monoclinic MgSeO₃·2H₂O (P2₁/c, no. 14); DFT (r2SCAN); Mg root mean square displacement (1D RMSD) at 0 K 0.053 angstrom; H root mean square displacement (1D RMSD) at 0 K 0.137 angstrom; Se root mean square displacement (1D RMSD) at 0 K 0.039 angstrom; O root mean square displacement (1D RMSD) at 0 K 0.065 angstrom
mcconnellite (copper(I) chromite); r2SCAN+U; Cu root mean square displacement (1D RMSD) at 0 K 0.048 angstrom; Cr root mean square displacement (1D RMSD) at 0 K 0.036 angstrom; O root mean square displacement (1D RMSD) at 0 K 0.049 angstrom
orthorhombic BaGd₂Se₄ (Pnma, no. 62); r2SCAN+rVV10; Ba root mean square displacement (1D RMSD) at 0 K 0.040 angstrom; Gd root mean square displacement (1D RMSD) at 0 K 0.036 angstrom; Se root mean square displacement (1D RMSD) at 0 K 0.043 angstrom
rhombohedral Ba₆Ru₂ON₆ (R3̄, no. 148); DFT (r2SCAN); Ba root mean square displacement (1D RMSD) at 0 K 0.041 angstrom; Ru root mean square displacement (1D RMSD) at 0 K 0.038 angstrom; O root mean square displacement (1D RMSD) at 0 K 0.066 angstrom; N root mean square displacement (1D RMSD) at 0 K 0.070 angstrom
monoclinic Bi₃InMo₂O₁₂ (C2/c, no. 15); DFT (r2SCAN); Bi root mean square displacement (1D RMSD) at 0 K 0.032 angstrom; In root mean square displacement (1D RMSD) at 0 K 0.034 angstrom; Mo root mean square displacement (1D RMSD) at 0 K 0.037 angstrom; O root mean square displacement (1D RMSD) at 0 K 0.063 angstrom
hexagonal SrO (strontia) (P6₃/mmc, no. 194); DFT (r2SCAN); Sr root mean square displacement (1D RMSD) at 0 K 0.039 angstrom; O root mean square displacement (1D RMSD) at 0 K 0.061 angstrom
pyrite-type osmium diselenide; DFT (r2SCAN); Os root mean square displacement (1D RMSD) at 0 K 0.025 angstrom; Se root mean square displacement (1D RMSD) at 0 K 0.033 angstrom
wurtzite aluminium antimonide; r2SCAN+rVV10; Al root mean square displacement (1D RMSD) at 0 K 0.054 angstrom; Sb root mean square displacement (1D RMSD) at 0 K 0.039 angstrom